Calculations on KTi12Sn2Bi4Sb8 (P6/mmm, No. 191) with r2SCAN yield an energy of formation of -0.44 eV/atom. With r2SCAN, we obtain for CuNbS3 (Pnma, No. 62) an energy of formation of -0.90 eV/atom. Calculations on Lu2Zn4HfO4S5 (I-4m2, No. 119) with r2SCAN yield an energy of formation of -2.21 eV/atom. With r2SCAN+rVV10, we obtain for Sr4AcAsSe4 (I4/mmm, No. 139) an energy of formation of -2.25 eV/atom. With r2SCAN+rVV10, we obtain for In2BiSb (I-42d) an energy of formation of -0.12 eV/atom. Calculations on NaCuCdSiSe4 (I-4, No. 82) with r2SCAN+rVV10 yield an energy of formation of -0.68 eV/atom. With r2SCAN, we obtain for ScMnCo (P4mm, No. 99) an energy of formation of -0.19 eV/atom. With HSE06, we obtain for Y3As5O12 (I-43m, No. 217) an energy of formation of -2.20 eV/atom.